First-principles data

polycrystalline θ-CuAl2 interconnect line with a 0.5 nm nonconducting liner, depth-to-width ratio 2, at 295 K, specularity p = 0, grain length equal to conductor width by LAK + a Boltzmann-Landauer line model (remark: not checked against measurements; some of the line model's inputs missed their lab checks; the grain boundaries' resistance may not be converged) -> line resistance per unit length at 8 nm trench width 2520 Ω/μm, line resistance per unit length at 10 nm trench width 1290 Ω/μm, line resistance per unit length at 15 nm trench width 402 Ω/μm, line resistance per unit length at 20 nm trench width 183 Ω/μm, line resistance per unit length at 50 nm trench width 18.0 Ω/μm
polycrystalline CsCl-type RuAl interconnect line with a 0.5 nm nonconducting liner, depth-to-width ratio 2, at 295 K, specularity p = 0, grain length equal to conductor width by PBEsol + a Boltzmann-Landauer line model (remark: not checked against measurements; some of the line model's inputs missed their lab checks; the grain boundaries' resistance may not be converged; a grain boundary is taken without spin, though a magnetic state lies lower; another form of a grain boundary would change it) -> line resistance per unit length at 8 nm trench width 2980 Ω/μm, line resistance per unit length at 10 nm trench width 1510 Ω/μm, line resistance per unit length at 15 nm trench width 468 Ω/μm, line resistance per unit length at 20 nm trench width 212 Ω/μm, line resistance per unit length at 50 nm trench width 20.7 Ω/μm
fcc polycrystalline Rh interconnect with a 1 nm dielectric liner, trench twice as deep as wide, 295 K, diffuse walls, no grain boundaries by LAK + a Boltzmann-Landauer line model (remark: not checked against measurements; some of the line model's inputs missed their lab checks; the functionals differ widely on the bulk resistivity) -> line resistance per unit length at 12 nm trench width 353 Ω/μm